[r²SCAN+rVV10] ordered Mg0.8Cd0.2Te (P3m1), F at an interstitial site (F_i): volume occupied by a single inserted F atom = -1.5 Å3, F-induced change in net cell magnetic moment (one atom added) = 0.00 μB
[r²SCAN+rVV10] ordered InAs0.5P0.5 (P-4m2), F at an interstitial site (F_i): volume occupied by a single inserted F atom = 2.5 Å3, F-induced change in net cell magnetic moment (one atom added) = 0.00 μB
[r²SCAN] CTiV3 (Pnma), F at an interstitial site (F_i): volume occupied by a single inserted F atom = 6.7 Å3, F-induced change in net cell magnetic moment (one atom added) = 0.00 μB
[r²SCAN] C6Ti5V (C2/m), F at an interstitial site (F_i) (remark: with one C atom pushed out of its site): volume occupied by a single inserted F atom = 11.4 Å3
[r²SCAN] C3SiZr4 (P63/mmc), F at an interstitial site (F_i): volume occupied by a single inserted F atom = 9.7 Å3, F-induced change in net cell magnetic moment (one atom added) = 0.00 μB